{"compound": "amorphous fluorinated silicon oxide (SiOF) with 7 at.% fluorine (simulation cell Si36F8O68)", "system": "one Kr atom", "method": "transition-state theory on r2SCAN on r2SCAN+rVV10 geometries", "remark": "not checked against measurements; the glass is a bond-switching model; uncertain by an order of magnitude or more; a real film may be far more permeable", "log10 of the permeability in mol/(m s Pa) (dilute gas, 200 °C, median over 5 cells)": -27.4, "log10 of the permeability in mol/(m s Pa) (dilute gas, 400 °C, median over 5 cells)": -23.4, "log10 of the permeability in mol/(m s Pa) (dilute gas, 900 °C, median over 5 cells)": -19.4}
{"compound": "amorphous silicon oxycarbide with 9% C and no H (modelled as Si42C10O64)", "system": "one Kr atom", "method": "transition-state theory on r2SCAN on r2SCAN+rVV10 geometries", "remark": "not checked against measurements; the glass is a bond-switching model; may hold only below about 10^4 Pa; uncertain by an order of magnitude or more; a real film may be far more permeable", "log10 of the permeability in mol/(m s Pa) (dilute gas, 25 °C, median over 5 cells)": -42.2}
{"compound": "porous organosilica glass (SiCOH) with Me/Si = 2/3 (simulation cell: Si27C18O45H54)", "system": "one CO molecule, at the migration bottleneck of one glass model, centred 3.03 Å from the nearest atom before gas insertion, tightest contact 2.97 Å from guest O to host H", "method": "transition-state theory on r2SCAN+rVV10", "remark": "not checked against measurements; the glass is a bond-switching model; the gas only turns or shifts at the saddle; the top is approximate, as no saddle converged; uncertain by an order of magnitude or more; a real film may be far more permeable", "log10 of the permeability in mol/(m s Pa) (that cell's, dilute gas, 25 °C)": -12.0, "log10 of the permeability in mol/(m s Pa) (that cell's, dilute gas, 200 °C)": -12.4, "log10 of the permeability in mol/(m s Pa) (that cell's, dilute gas, 400 °C)": -12.6}
{"compound": "densified a-SiO2", "system": "one HF molecule", "method": "transition-state theory on r2SCAN on r2SCAN+rVV10 geometries", "remark": "not checked against measurements; the glass is a bond-switching model; may hold only below about 10^4 Pa; uncertain by an order of magnitude or more; a real film may be far more permeable; in some cells a lower path may be missing", "log10 of the permeability in mol/(m s Pa) (dilute gas, 25 °C, median over 5 cells)": -28.5}
{"compound": "Si46N32C26H28 model of a-SiCN:H at 21 at% H", "system": "one NH3 molecule", "method": "transition-state theory on rev-vdW-DF2 on r2SCAN+rVV10 geometries", "remark": "not checked against measurements; the glass is a bond-switching model; for the intact gas, which may also react with the glass; uncertain by an order of magnitude or more; a real film may be far more permeable; in some cells one of the path's saddles is unconfirmed, so the barrier may be too low, or a lower path may be missing, or counted from a lower form of the glass", "log10 of the permeability in mol/(m s Pa) (dilute gas, 200 °C, median over 5 cells)": -38.8, "log10 of the permeability in mol/(m s Pa) (dilute gas, 400 °C, median over 5 cells)": -32.0}
{"compound": "hydrogenated amorphous silicon nitride (a-SiN:H, 20 at.% H, Si44N62H26 supercell)", "system": "one NO molecule", "method": "transition-state theory on r2SCAN+rVV10", "remark": "not checked against measurements; the glass is a bond-switching model; the search can miss sites where the gas takes an electron or reacts; for the intact gas, which may also react with the glass; uncertain by an order of magnitude or more; a real film may be far more permeable; in some cells the gas is partly an ion, which semilocal DFT favours, or the gas reacts beyond the saddle, or some of the gas's spin passes to the glass", "log10 of the permeability in mol/(m s Pa) (dilute gas, 25 °C, median over 5 cells)": -48.0, "log10 of the permeability in mol/(m s Pa) (dilute gas, 200 °C, median over 5 cells)": -36.2, "log10 of the permeability in mol/(m s Pa) (dilute gas, 400 °C, median over 5 cells)": -30.2}
{"compound": "phosphosilicate glass with one P to eight Si (modelled as Si32P4O74)", "system": "one H2O molecule", "method": "transition-state theory on rev-vdW-DF2 on r2SCAN+rVV10 geometries", "remark": "not checked against measurements; the glass is a bond-switching model; uncertain by an order of magnitude or more; a real film may be far more permeable; in some cells a lower path may be missing, or one of the path's saddles is unconfirmed, so the barrier may be too low", "log10 of the permeability in mol/(m s Pa) (dilute gas, 200 °C, median over 5 cells)": -19.5, "log10 of the permeability in mol/(m s Pa) (dilute gas, 400 °C, median over 5 cells)": -18.3, "log10 of the permeability in mol/(m s Pa) (dilute gas, 900 °C, median over 5 cells)": -16.9}
{"compound": "organosilicate glass (SiCOH) with 25% of its bridges as Si-CH2-Si (Si32C16O48H32 model)", "system": "one Xe atom", "method": "transition-state theory on rev-vdW-DF2 on r2SCAN+rVV10 geometries", "remark": "not checked against measurements; the glass is a bond-switching model; uncertain by an order of magnitude or more; a real film may be far more permeable", "log10 of the permeability in mol/(m s Pa) (dilute gas, 200 °C, median over 5 cells)": -30.9, "log10 of the permeability in mol/(m s Pa) (dilute gas, 400 °C, median over 5 cells)": -25.9}
{"compound": "borophosphosilicate glass with three B and two P to 14 Si (modelled as Si28B6P4O75)", "system": "one H2O molecule", "method": "transition-state theory on r2SCAN+rVV10", "remark": "not checked against measurements; the glass is a bond-switching model; may hold only below about 10^2 Pa; uncertain by an order of magnitude or more; a real film may be far more permeable; in some cells a lower path may be missing", "log10 of the permeability in mol/(m s Pa) (dilute gas, 25 °C, median over 5 cells)": -16.8}
{"compound": "Si36N22C28H54 model of a-SiCN:H at 39 at% H", "system": "one HCl molecule", "method": "transition-state theory on PBE0-D3(BJ) on r2SCAN+rVV10 geometries", "remark": "not checked against measurements; the glass is a bond-switching model; for the intact gas, which may also react with the glass; uncertain by an order of magnitude or more; a real film may be far more permeable; in some cells what the saddle joins is unconfirmed, or the top is approximate, as no saddle converged, or the gas reacts beyond the saddle, or one of the path's saddles is unconfirmed, so the barrier may be too low", "log10 of the permeability in mol/(m s Pa) (dilute gas, 200 °C, median over 5 cells)": -21.9, "log10 of the permeability in mol/(m s Pa) (dilute gas, 400 °C, median over 5 cells)": -19.8}